Computed values

| compound | space group | case | functional | remark | result |
|---|---|---|---|---|---|
| the reaction Ru(cymene)(chd)* → Ru(cyclo[CH2CHCHCHCHCH])(cymene)* + H* on Ru(0001) | - | chd: 1,3-cyclohexadiene, cymene: p-cymene | harmonic transition-state theory on r²SCAN+rVV10//rev-vdW-DF2 | the same calculation in rev-vdW-DF2 missed its lab check on barriers | log10 kf(200 °C) in s⁻¹ 4.7; log10 kf(300 °C) in s⁻¹ 6.2; log10 kf(400 °C) in s⁻¹ 7.3; log10(k_rev/s⁻¹) at 300 °C, per site at unit coverages -20.2; log₁₀ of the surface reaction probability per collision from the gas phase at 300 °C 0.0 |
| two-atom system of uncharged Cu and Lu in free space | - | lowest electronic state found, relative to the separate atoms | scalar-relativistic CCSD(T) | not checked against measurements; less sure, as one determinant describes the pair poorly | interaction energy at a separation of 1.4 Å 19.96 eV |
| gas-phase DEA reaction TiHF3 + e⁻ → TiHF2⁻ + F | - | - | CCSD(T)//ωB97X-D3(BJ) | not checked against measurements | 0 K thermochemical threshold energy 4.96 eV |
| OH-terminated amorphous Al2O3 (7.2 OH nm⁻²) | - | reaction O-[C4H12NSi]* + MoOCl4 → O-MoCl4(O[C4H12NSi])* at a full inhibitor layer of bis(dimethylamino)dimethylsilane (bound by SiMe2(NMe2)2 + H* → SiC4H12N* + C2H7N; 1.8 per nm²), 1.11 nm² cell | r²SCAN+rVV10 | not checked against measurements; one patch of a glass that a learned potential made; the slab has a lower form | ΔEr for forming the adsorbed products from the non-interacting reactants -0.81 eV |
| Cu2O(100) slab with 5.6 bridge-bonded OH per nm² (native Cu oxide model) | - | reaction RuCpEt(CO)2 → Ru(C5H5)(CO)2* + Et* (RuCpEt(CO)2 = dicarbonyl(cyclopentadienyl)(ethyl)ruthenium), 1.43 nm² cell | r²SCAN+rVV10 | this method missed its lab check on barriers; the saddle covers only part of the step | Ea from the adsorbed state 1.22 eV; ETS relative to the separated reactants 0.38 eV |
| amorphous In-Ga-Zn oxide (In:Ga:Zn = 2:1:3) | - | In atom (with a share of the trapped electrons; neighbours O at 2.05, 2.10, 2.17 and 2.28 Å; nearest metal In at 2.76 Å; 2.39 Å from the defect) at an O vacancy holding one H (charge -1; as H on metal; the missing O was bonded to 1 In and 2 Zn; nearest metals Zn at 1.9 Å, Zn at 2.2 Å, In at 2.4 Å, In at 2.8 Å and Zn at 3.1 Å) | r²SCAN | not checked against measurements; a learned potential made the glass; it may ionize in a larger cell; metals trap two of the electrons, and in HSE06 such forms are almost never as stable as charge +1; without the cell's charged background, about 0.2 eV higher per unit of positive charge; with the core hole its sign may differ | In 1s XPS binding energy shift (initial-state approximation) referenced to the mean of all In sites in the defect-free film 0.10 eV; initial-state In 1s core-level binding energy shift relative to the same atom in the defect-free structure -0.18 eV |
| h-ZrRuP | P-62m, #189 | r2SCAN structure | r²SCAN + Boltzmann transport with a constant mean free path | this method missed its lab check; a component's sign depends on the scattering that is assumed; so anisotropic that a polycrystal's value can lie far from the mean | low-field ordinary Hall constant at 295 K for a field applied along the a direction (positive if hole-like) 0.133 ×10⁻¹⁰ m³/C; ordinary Hall coefficient R0 in the low-field limit (T = 295 K, H ∥ c, negative for electrons) 20.0 ×10⁻¹⁰ m³/C; ordinary ⟨RH⟩ (295 K, B → 0, orientation average) 6.76 ×10⁻¹⁰ m³/C |
| dissociation of an isolated H2Se molecule into SeH and H⁻ upon capture of a free electron | - | - | PBE0-D3(BJ)//ωB97X-D3(BJ) | not checked against measurements | 0 K thermochemical threshold energy 2.65 eV |
| the fourth transition state in the aqueous cleavage of the Si-Ge bond of Si(GeH3)2(OH)-GeH3 (a cluster model of SiGe) by water | - | 3 further explicit waters, in pure water, associative path; at this point: H transfer | ωB97M-V/SMD//B3LYP-D4 | - | intrinsic atomic orbital partial charge on the central silicon atom 1.11 e; leaving-germanium IAO charge -0.18 e |
| Si36F8O68 model of FSG (SiOF) containing 7 atom % F | - | reaction Si-F + HF → Si-F + HF of one molecule with one Si-F bond, at one 1.58 Å bond picked for a low transition state, with the attacked Si bonded to F at 1.58, O at 1.60, O at 1.61 and O at 1.61 Å, and the leaving F to Si at 1.58 Å, the 1st of 2 such, with the molecule beside it, before it reacts | r²SCAN+rVV10 | the glass is a bond-switching model | Bader charge on the attacked Si atom 3.28 e; partial charge (Bader) on the leaving F -0.85 e; Bader charge on the F atom of the molecule -0.80 e; transferred-H Bader charge 0.78 e |
| adsorbate-free GaAs(111)A in its (2×2) phase | - | neutral Zn atom on Ga's site, 1.66 nm² cell | RPBE//r²SCAN+rVV10 | r2SCAN+rVV10 missed its lab check; a carrier lies partly on the slab's underside | segregation energy from the fifth atomic layer to the top atomic layer (negative if favourable) -0.21 eV; E_seg (atomic layer 5 → 3, negative if favorable) -0.06 eV |
| a-InGaZnO (In:Ga:Zn = 4:1:1) | - | In atom (bonded to 6 O; 3.92 Å from the defect) at an O vacancy (charge 0; the missing O was bonded to 2 In and 1 Ga; nearest metals In at 1.6 Å, In at 1.8 Å, Ga at 2.8 Å, In at 3.2 Å and In at 3.9 Å) | HSE06 on r²SCAN geometries | such values missed their lab check, which had only other elements; a learned potential made the glass; includes a lasting rearrangement of the glass | C_Q(¹¹⁵In) 251 MHz |
| the Al vacancy on Al-terminated C2/m CuAl(11-1) | - | top atoms shifted to the lowest form found in the cut's own cell, cell with β = 125° | GGA-PBEsol | not checked against measurements; its lowest form is Al vacancy plus Al on Cu's site plus Cu on Al's site; another, rearranged cut of this plane is lower; this form of the face wouldn't be stable in equilibrium | E_f,eff (300 °C, stoichiometric bulk reference) 0.34 eV |
| O in place of one Mo atom 3.1 Å below the Si-terminated tetragonal MoSi2(112) surface | - | O relaxes off the site | r²SCAN+rVV10 on rescaled rev-vdW-DF2 geometries | the same calculation in rev-vdW-DF2 missed its lab check on pure metals | incorporation energy of O in place of Mo (vs. gaseous H2O less H2 for O, crystalline Mo for the removed atom) 3.17 eV; solute segregation energy (zero at the corresponding site 5.0 Å deep, negative where this site is more stable) -0.87 eV |
| gas-phase dissociative ionization e⁻ + BH2(NEt2) → BH2⁺ + NEt2 + 2 e⁻ | - | - | CCSD(T)//ωB97X-D3(BJ) | not checked against measurements | 0 K thermochemical threshold energy 13.84 eV |
| gaseous AlFI | - | name: fluoroiodoaluminium | ωB97X-D3(BJ) | - | E_ZPE 0.083 eV |
| the W adatom on bcc W(110) | - | in a larger cell of 126 sites, ideal cut | r²SCAN | this method missed its lab check | Em (∥ [001]) 0.93 eV; hopping barrier across [001] 0.93 eV |
| bare WC(0001), ending in W | - | recoil ejection of C from the surface, kick along the outward normal to the C atom, which has 6 C-W bonds to the surface and lies 1.35 Å below the highest atom, 0.88 nm² cell at 0 K | RPBE on r²SCAN geometries | not checked against measurements | energy to remove a neutral C atom to infinity without relaxation 9.75 eV |
| zinc-blende ZnSe | F-43m | Hf on Zn's site, with the pure elements as reservoirs | r²SCAN with HSE06 band edges | not checked against measurements | ΔHf (EF = E_VBM + Eg/2) 0.06 eV; energetically most favorable charge state, Fermi level halfway between VBM and CBM 2 e |
| two-atom system of uncharged Cr and Ga in free space | - | lowest electronic state found | scalar-relativistic r²SCAN | - | HOMO level at 0.25 Å separation -6.13 eV; HOMO level at 0.3 Å separation -5.21 eV; HOMO level at 0.35 Å separation -5.42 eV; HOMO level at 0.4 Å separation -5.31 eV; HOMO level at 0.45 Å separation -5.24 eV; HOMO level at 0.5 Å separation -4.19 eV |
| two-atom system of uncharged H and Ar in free space | - | lowest electronic state found, spin-unrestricted | scalar-relativistic r²SCAN | - | difference between the numbers of majority- and minority-spin electrons at 0.6 Å 1; difference between the numbers of majority- and minority-spin electrons at 0.7 Å 1; difference between the numbers of majority- and minority-spin electrons at 0.8 Å 1; difference between the numbers of majority- and minority-spin electrons at 0.9 Å 1; difference between the numbers of majority- and minority-spin electrons at 1 Å 1; difference between the numbers of majority- and minority-spin electrons at 1.1 Å 1 |
| diamond cubic Si | - | interstitial carbon atom, charge -1, spin 1/2, about Cs symmetry, nucleus: Si with 1 C at 1.81 Å and 3 Si at 2.32 to 2.44 Å, 2.71 Å from the atom with the most spin | DD-PBE0 on HSE06 geometries | - | ∫(ρ↑ − ρ↓) dV over the atom's Voronoi cell 0.019 electrons |
| clean (111) facet of Cu | - | reaction RuCpEt(CO)2 → Ru(C5H5)(CO)2* + Et* (RuCpEt(CO)2 = dicarbonyl(cyclopentadienyl)(ethyl)ruthenium), 0.88 nm² cell | r²SCAN+rVV10 | this method missed its lab check on barriers; a lower path may exist; the saddle may be that of another motion | Ea from the adsorbed state 0.95 eV; ETS relative to the separated reactants 0.10 eV |
| gaseous CF3CH2OCF2CHF2⁻ | - | doublet, in loosely held pieces, anion of: 1,1,2,2-tetrafluoroethyl 2,2,2-trifluoroethyl ether | ωB97X-D3(BJ) | - | lowest Hirshfeld partial charge on any F atom -0.21 e; most positive fluorine Hirshfeld atomic charge -0.09 e; net Hirshfeld charge on the O atom -0.42 e; lowest Hirshfeld spin population on a single F atom 0.00; most positive spin population of an individual fluorine atom from Hirshfeld analysis 0.03; Hirshfeld spin population on the O atom 0.00 |
| two-atom system of uncharged Be and Hf in free space | - | lowest electronic state found, relative to the separate atoms | scalar-relativistic PBE0 | not checked against measurements; lacks spin-orbit coupling, which matters here | interaction energy at a separation of 2.2 Å -0.610 eV |
| Fe(OH) + OH dissociation channel of the isolated Fe(OH)2 molecule | - | - | B2GP-PLYP-D3(BJ)//ωB97X-D3(BJ) | not checked against measurements; a ground state's spin is unsure | bond strength (BDE, 0 K) 4.56 eV |
| methylated amorphous SiO2 as a model for SiOCH, with 2.8 Si–CH3 nm⁻² and 1.4 OH nm⁻² | - | butyltrihydroxysilane adsorbed, 1.45 nm² cell | transition-state theory on ωB97M-V//r²SCAN+rVV10 | not checked against measurements; one patch of a glass that a learned potential made; the slab may have a lower form | Arrhenius desorption activation energy of the intact molecule at 250 °C 1.06 eV; 150 °C rate constant for desorption as the intact molecule, as log10(k/s⁻¹) 7.1; 250 °C rate constant for desorption as the intact molecule, as log10(k/s⁻¹) 9.6; 350 °C rate constant for desorption as the intact molecule, as log10(k/s⁻¹) 11.2; 450 °C rate constant for desorption as the intact molecule, as log10(k/s⁻¹) 12.4 |
| the reaction AlH3(N(CH3)3)* → AlH3* + N(CH3)3* on Al/Ni-terminated NiAl(110) precovered with 22.4 Ni per nm² | - | 0.94 nm² cell | optB88-vdW//rev-vdW-DF2 | the same calculation in rev-vdW-DF2 missed its lab check on clean surfaces' barriers; the barrier may be far too high, as the path may not begin at the reactant's lowest pose; only an estimate, as no saddle converged | transition-state level on the energy profile, with the gas-phase reactant as zero -1.98 eV |
| h-BN | - | interstitial fluorine atom | DD-RSH-CAM | a lower state may be missing; this method missed its lab check | (0/+1) charge transition level above the VBM 0.39 eV; (0/+1) charge transition level below the CBM 6.34 eV; (-1/0) charge transition level above the VBM 1.55 eV; (-1/0) charge transition level below the CBM 5.18 eV |
| near-interface N dangling bond back-bonded to three Ga for SiO2 on polar Al0.25Ga0.75N faces | - | 1.1 Å into the Al0.25Ga0.75N from interface 2, the N face, (000-1), of Al0.25Ga0.75N against SiO2, Fermi level at the VBM of Al0.25Ga0.75N, against H2 molecules | r²SCAN | one site in one model; not checked against measurements | defect formation energy at charge 0, measured from the H-passivated configuration of the site 2.57 eV; defect formation energy at charge -1, measured from the H-passivated configuration of the site 3.99 eV |
| gas-phase dissociative electron attachment e⁻ + nPrNH2 → NH2CH2CH2⁻ + CH3 | - | parent molecule: propylamine | r²SCAN-D4//ωB97X-D3(BJ) | not checked against measurements | 0 K thermochemical threshold energy 3.32 eV |
| gaseous Hf(NMe2)4(SMe2) | - | - | PBE0-D3(BJ) | - | molecular dipole moment 3.04 D; E_HOMO -5.23 eV; calculated HOMO/LUMO gap, ΔEH-L 4.88 eV; zero-point vibrational energy (ZPVE) 1055.6 kJ mol⁻¹; standard molar entropy S°_m(298 K) 730 J/(mol K); ω of the strongest IR band (harmonic) 2951 cm-1 |